compound	case	theory	remark	energy relative to AbBcA BaAcB stacking [meV per unit cell]	vertical distance between the nearest atomic planes of adjacent layers [Å]	potential step (top vacuum minus bottom vacuum) [mV]
a bilayer of α-In2Se3 (fourfold side down) with its upper layer shifted 7/12 of the cell's long diagonal from AbBcA AcCbA stacking	sites lettered from the bottom, anions in capitals, AbBcA BaAcB is at 1/3	r²SCAN+rVV10	not checked against measurements; rough, as the gap is nearly or fully closed; a layer's own planes slip at some shifts, so it may keep its form only by symmetry	11.32	3.165	-2498.1